Calculated properties

Q: What does r2SCAN give for diffusion of the pair of substitutional W and a vacancy on Ni sites along the (110) twin boundary in MnP-type NiSi (remark: not checked against measurements)?
A: The segregation energy referenced to the identical defect in bulk NiSi (negative values favor segregation) is -1.00 eV.